1. tetragonal Li7Sr4CuSi4O16 in P-4: DFT (r2SCAN) cell volume per atom 11.2 Å³/atom
2. monoclinic Ba3YIn2O4 in P21/m: DFT (r2SCAN) cell volume per atom 22.8 Å³/atom